First-principles data

Formula; Space group; Method; Theoretical bandgap [eV]
Pb1 Pd3 S2 Sb1; R-3m, No. 166; r2SCAN; 0.0
Bi4 I2 Ir1; I4/m, No. 87; HSE06; 0.0